First-principles data

- amorphous InGaZnO4 (cooled at 3 K/ps), O atom (neighbours Zn at 1.95 Å (which has 4 O), In at 2.01 Å (4 O), In at 2.09 Å (5 O)), defect-free, quenched sample 2, 1 eV broadening, energy scale calibrated to ZnO's measured peak: LAK with a full core hole on r²SCAN geometries (remark: not checked against measurements; a learned potential made the glass) peak cross-section of the O K-edge absorption (1st of 2 peaks) 0.99 Mb, peak cross-section of the O K-edge absorption (2nd of 2 peaks) 0.63 Mb